Computed values

compound, space group, theory, remark, computed Eg [eV]
ErSm₂CeN₄, P2/m, HSE, 4f levels left out, 0.0